Computed values

Q: What does DD-r2SCANH with spin-orbit coupling give for GeNa2S3 in P2_1/c?
A: The DD-r2SCANH minimum direct gap minus fundamental gap is 0.00 eV.

Task: estimate the r2SCAN meta-GGA result for lithium metazirconate in C2/m.
Answer: net magnetization 0.00 Bohr magnetons per atom

Q: What does r2SCAN meta-GGA give for TaMn2Al5 in I4/mmm?
A: The max. atomic moment is 2.76 μB, the saturation magnetization is 0.51 T, the absolute DOS spin polarization at EF is 19 % and the energy of the lowest non-ferromagnetic order relative to the ferromagnetic state is 21 meV per magnetic atom.

Q: What does derived from a search for surface states (r2SCAN+rVV10) give for CdTe2Zn in I-42d (remark: may differ on a face or cut of like energy)?
A: The semilocal Eg(surface)/Eg(bulk) is 100 %.

Q: What does r2SCAN+rVV10 give for Tl3NbSe4 in I-43m?
A: The formation energy from the elements is -0.68 eV atom⁻¹.

Task: estimate the r2SCAN meta-GGA result for the (010) surface of La5Sb4Te in Immm.
Answer: E_vac − EF 3.32 eV

Task: estimate the r2SCAN+U result for CrCu32Hg15O64 in I-4.
Answer: crystallographic density Dx 8.28 g/cm^3, decomposition energy (negative if stable) 83 meV per atom and DOS(EF) 0.08 per eV per atom

Task: estimate the r2SCAN meta-GGA result for CaSi2Y in Amm2.
Answer: bulk modulus B0 74 GPa

Task: estimate the r2SCAN meta-GGA result for Ga3HfNi12 in Im-3m.
Answer: net magnetization 0.15 Bohr magnetons per atom

Task: estimate the r2SCAN meta-GGA result for a dilute Mo solute in Co5Fe6Mn in Cmmm.
Answer: enthalpy of dissolution per Mo atom 0.58 eV, Mo solution enthalpy at saturation 0.58 eV and Mo-induced volume change per dopant atom 3.8 Å3

Q: What does r2SCAN meta-GGA give for InLi2Pt(331) in F-43m?
A: The surface energy is 0.92 J/m2.

Task: estimate the the study of a defect (r2SCAN+rVV10, against HSE06's band edges) result for the point defect Sn_Te in Ag2Ga2STe3 in C2.
Answer: defect formation enthalpy at mid-gap EF under the growth conditions most favourable to the defect 1.81 eV and mid-gap defect formation energy minimised over sites and allowed chemical potentials 1.81 eV

Q: What does r2SCAN meta-GGA give for O12Pu6Zr in R-3?
A: The crystallographic density Dx is 10.38 g/cm^3, the decomposition energy (negative if stable) is -8 meV per atom, the E_coh per atom is 6.69 eV atom⁻¹ and the DOS(EF) is 0.92 per eV per atom.

Q: What does r2SCAN+rVV10 give for Cd2Hg2MgTe5 in I-4m2?
A: The crystallographic density Dx is 6.22 g/cm^3, the decomposition energy (negative if stable) is 4 meV per atom and the E_coh per atom is 2.32 eV atom⁻¹.

Task: estimate the r2SCAN meta-GGA result for CdO6Sb2(0001) in P-31m.
Answer: IP 7.30 eV

Q: What does RPBE give for Hf3N4Y(01-18) in R-3m (slab: large)?
A: The E_ads(H) from RPBE is -0.43 eV.

Task: estimate the HSE06 hybrid DFT result for InO6RuSr2 in C2/m.
Answer: calculated direct gap Eg^dir 2.66 eV

Task: estimate the r2SCAN meta-GGA result for MnCu4In in P63mc.
Answer: mean atomic volume 13.7 A^3/atom

Task: estimate the r2SCAN meta-GGA result for Na5Y4Si4O16F in I-4.
Answer: crystallographic density Dx 3.95 g/cm^3, decomposition energy (negative if stable) 5 meV per atom and E_coh per atom 6.08 eV atom⁻¹

Q: What does r2SCAN meta-GGA give for SiTa(121) in Immm?
A: The E_vac − EF is 4.23 eV.

Q: What does r2SCAN+rVV10 give for the (211) surface of Y4Se7 in P-4b2?
A: The surface energy is 0.80 J/m2.

Q: What does r2SCAN+U with 1.3 eV on Mo give for MoO6V3 in R3 (element: O, u: Mo 1.3)?
A: The surface oxygen vacancy formation energy is 5.18 eV.

Task: estimate the r2SCAN meta-GGA result for Ga4LaY2 in Immm.
Answer: bulk modulus B0 72 GPa

Q: What does RPBE give for tetrapalladium sulfide(100) in P-42_1c?
A: The surface energy is 0.81 J/m2.

Q: What does r2SCAN+rVV10 give for luzonite Ga3AlAs4 in P-43m?
A: The shear modulus G is 47 GPa and the E-modulus is 116 GPa.

Q: What does r2SCAN+rVV10 give for paraelectric LN(01-18) (remark: perhaps lowered by a distortion)?
A: The surface energy is 1.13 J/m2.

Task: estimate the r2SCAN meta-GGA result for the (211) surface of YB12 in Fm-3m.
Answer: surface energy 2.96 J/m2

Q: What does the study of adsorption in BEEF-vdW (on RPBE's structures) give for AlBFe(111) in Cmcm (slab: large)?
A: The standard deviation of the hydrogen adsorption energy over the BEEF-vdW ensemble is 0.07 eV, the σ(E_ads) of CO from the BEEF-vdW ensemble is 0.12 eV and the BEEF-vdW ensemble uncertainty in the adsorption energy difference between H and CO is 0.09 eV.

Task: estimate the DFT (PBEsol) result for S3Sr2Zn in Pnma.
Answer: net magnetization 0.00 Bohr magnetons per atom

Task: estimate the r2SCAN meta-GGA result for weberite-type Ag2O7Te2(001).
Answer: surface energy 0.82 J/m2

Q: What does G₀W₀@r2SCAN (with r2SCAN's spin-orbit coupling added) give for Nb2Pd3Se8 in Pbam?
A: The calculated lowest direct G₀W₀ quasiparticle gap including SOC is 0.99 eV and the calculated difference between the direct and fundamental band gaps (G0W0+SOC) is 0.09 eV.

Task: estimate the r2SCAN meta-GGA result for Nb2Pt3(001) in Immm.
Answer: E_vac − EF 5.22 eV